First-principles data

rhombohedral LaAlO3 (R-3c), N on O's site, in its lowest form at each charge by DD-r2SCAN (remark: rough, as the host's stress is far from linear; not checked against measurements) => pressure coefficient of ε(+3/0) − E_V -23 meV/GPa, d(E_C − E_T)/dp, +3/0 level 15 meV/GPa